Simulation summary

Si<sub>2</sub>Cl<sub>6</sub> bound to the Si-terminated (210) face of TiSi (unit cell with b < c < a) by rev-vdW-DF2 => shortest adsorbate-to-substrate Cl–Ti bond distance 2.63 Å, r<sub>max</sub>(Cl–Si), adsorbate-internal bonds 2.11 Å, adsorbate Si–Si bond length 2.37 Å
SiMe3Cl adsorbed on bare anatase TiO2(101), coverage 0.86 per nm², intact by r²SCAN+rVV10 (remark: at best metastable, as a reacted form is lower in r2SCAN+rVV10) => shortest Cl(adsorbate)-Ti(surface) bond length 2.78 Å, largest change in Si-Cl bond length on adsorption 0.044 Å
MoOCl<sub>4</sub> on TiN(111) with the next N layer replaced by a full layer of O, non-dissociative adsorption, θ = 1.08 nm⁻² by r²SCAN+rVV10 (remark: an idealized termination; a bond of the surface opens) => shortest Cl(adsorbate)-Ti(surface) bond length 2.46 Å, largest change in Mo-Cl bond length on adsorption 0.164 Å, largest change in Mo-O bond length on adsorption -0.006 Å
SiMe2Cl2 adsorbed on bare C54-TiSi2(001), coverage 0.64 per nm², intact by r²SCAN+rVV10 (remark: the thin slab distorts; the surface is metastable, as it has a lower form; at best metastable, as a reacted form is lower in r2SCAN+rVV10) => shortest Cl(adsorbate)-Ti(surface) bond length 2.75 Å, largest change in Si-Cl bond length on adsorption 0.039 Å